First-principles data

STHs (O-O peroxide defect, q = +2) in a-In-Zn-O (In/Zn = 1/5), on atoms within a few Å of an O site at the top of the valence band, originally bonded to Zn at 1.94 Å, Zn at 1.99 Å, Zn at 2.03 Å, Zn at 2.06 Å, Fermi level at the conduction band minimum, against the perfect film by HISS (remark: a learned potential made the glass; not checked against measurements, and a related check on crystals missed; one site in one model; includes a lasting rearrangement of the glass) → E$_{f}$ (q = +2) 4.06 eV
Cl on O's site in amorphous In-Ga-Zn oxide (In:Ga:Zn = 1:1:4), mean over sites, Fermi level at the conduction band minimum, against ½Cl2 and ½O2 by r2SCAN (remark: a learned potential made the glass; not checked against measurements) → E$_{f}$ (q = +1) 1.14 eV
N(ads) on Ti$_{5}$Si$_{3}$(0001), Si/Ti-terminated by r2SCAN+rVV10//rev-vdW-DF2 (remark: the same calculation in rev-vdW-DF2 missed its lab check; run without spin, with rev-vdW-DF2's change with spin added; the program warned about an electronic state) → E$_{f}$ (vs. NH$_{3}$(g), H$_{2}$(g)) -1.94 eV
SiHOC(CH$_{3}$)(CHC(CH$_{3}$)(O)) adsorbed on the Ru(10$\bar{1}$1) surface by optB88-vdW//rev-vdW-DF2 (remark: the same calculation in rev-vdW-DF2 missed its lab check; some starts fell apart, so it may be short-lived) → reaction energy of formation from gaseous CH$_{4}$, H$_{2}$O, SiH$_{4}$ and H$_{2}$ 1.58 eV
Mo((CH3)3CNH)(NH2) adsorbed on Mo/N-terminated β-Mo2N(001) by r2SCAN+rVV10//rev-vdW-DF2 (remark: the same calculation in rev-vdW-DF2 missed its lab check; the program warned about an electronic state) → formation energy (reference phases: Mo(s), CH$_{4}$(g), NH$_{3}$(g), H$_{2}$(g)) 1.11 eV
CH$_{2}$OH adsorbed on the Rh(111) surface by rev-vdW-DF2 (remark: this method missed its lab check) → formation energy relative to CH$_{4}$(g), H$_{2}$O(g) and H$_{2}$(g) 0.90 eV
peroxide O-O bond arising from self-trapping of holes (net charge +2) in amorphous In-Ga-Zn-O with [In]:[Ga]:[Zn] = 1:3:6, on atoms within a few Å of an O site at the top of the valence band, originally bonded to Ga at 1.86 Å, Zn at 1.92 Å, In at 2.11 Å, Fermi level at the conduction band minimum, against the perfect film by HISS (remark: a learned potential made the glass; not checked against measurements, and a related check on crystals missed; one site in one model) → E$_{f}$ (q = +2) 5.45 eV
atomic N adsorbed on N-terminated ε-TaN(10-11) by optB88-vdW//rev-vdW-DF2 (remark: the same calculation in rev-vdW-DF2 missed its lab check) → E$_{f}$ (vs. NH$_{3}$(g), H$_{2}$(g)) -0.85 eV